First-principles data

ScAl7N8 (Cm), C on N's site, an ordered alloy, on the 4b site with 3 Al + 1 Sc neighbours at a mean 1.91 Å by r2SCAN (remark: this charge state isn't settled) => nearest-neighbour C–Al distance, charge state +1 1.96 Å, carbon displacement from the lattice site in the +1 charge state 0.17 Å
gas-phase reaction Te(tBu)2 + HF → Te(tBu)F + isobutane by PBE0-D3(BJ) => absolute value of the TS imaginary frequency 1426 cm-1, RTS(F-H) for bond breaking 1.202 Å, RTS(Te-C) for bond breaking 2.655 Å, r‡(C···H), forming 1.383 Å, r‡(Te···F), forming 2.339 Å
aqueous equilibrium [Al(C2O4)2(H2O)2]⁻ + C2O4²⁻ ⇌ [Al(C2O4)3]³⁻ + 2 H2O, ligand, in any protonation state: oxalate by ωB97M-V/SMD//B3LYP-D4 with no outer waters (remark: this method missed its lab check; the method's mean absolute error on like measurements is 8.1 log units) => lg K for complex formation at 25 °C 15.5, standard Gibbs free energy of reaction at 25 °C -88.6 kJ mol⁻¹
bare Co(0001) surface, ordered monolayer of the amine C6H7N (R-NH2 → RNH2*, R = phenyl), 3.81 molecules/nm², 2 per cell by rev-vdW-DF2 (remark: this kind of calculation missed its lab check; such tilts were far too large) => average tilt of the tails away from the perpendicular to the surface 41 °